Calculated properties

When Os on In's site in bixbyite In2O3 (Ia-3) (charge +3, spin 1, on the In site with 6 O at a mean 2.19 Å, about C2 symmetry, nucleus: In with 6 O at 2.10 to 2.38 Å, 3.92 Å from the atom with the most spin, mean of 2 alike) is calculated with HSE06, the indium-115 quadrupole coupling constant eQV_zz/h is -176 MHz, the η is 0.88 and the ∫(ρ↑ − ρ↓) dV over the atom's Voronoi cell is 0.001 electrons.